## low-density a-InGaZnO4 model with ρ = 5.24 g·cm⁻³, In atom (bonded to 5 O; 3.85 Å from the defect) at an O vacancy holding one H (charge +1; as H on metal; the missing O was bonded to 2 Ga and 1 Zn; nearest metals Ga at 1.8 Å, Ga at 2.1 Å, Zn at 2.7 Å, In at 3.6 Å and In at 3.9 Å)
HSE06 on r2SCAN geometries results
remark: such values missed their lab check, which had only other elements; a learned potential made the glass
quadrupole coupling C_Q of ¹¹⁵In: -225 MHz